We ran HSE on Mg₄FePt₅Pd₄ [Cm] (pair in the middle configuration) (remark: doubtful: it includes the strain energy of another functional's geometry) and found that its interaction energy of the pair (negative for attraction) is 1.031 eV.

We ran PET-OMAD-S (machine-learned potential) on Sc₄Nb₆Ge₅As [Cm] (closely spaced impurity pair) and found that its interaction energy of the pair (negative for attraction) is -0.107 eV.

When SrMo6PS7 [P1] (middle pair) is calculated with HSEsol (remark: doubtful: it includes the strain energy of another functional's geometry), the interaction energy of the pair (negative for attraction) is -0.836 eV.

When Pt₁₂HfIn₇ [P3m1] (widely separated impurity pair) is calculated with optB88-vdW (remark: doubtful: it includes the strain energy of another functional's geometry), the interaction energy of the pair (negative for attraction) is -0.400 eV.

We ran LDA on As₁₄In₂Te₁₉ [P1] (pair in the middle configuration) (remark: doubtful: it includes the strain energy of another functional's geometry) and found that its interaction energy of the pair (negative for attraction) is -0.298 eV.

When Mg2Cd4Hg2AsTe7 [P1] (close pair) is calculated with LDA (remark: doubtful: it includes the strain energy of another functional's geometry), the interaction energy of the pair (negative for attraction) is -0.007 eV.

We ran GFN1-xTB (tight binding) on Ge₂₃Se [P1] (widely separated impurity pair) (remark: doubtful: the cells may differ in a second way, such as a distortion that only some of them made, so their differences needn't come from the stated change) and found that its interaction energy of the pair (negative for attraction) is -1.047 eV.

When CdIn₅Al₂Sb₈ [I4̄] (widely separated impurity pair) is calculated with r²SCAN (remark: doubtful), the interaction energy of the pair (negative for attraction) is 0.114 eV.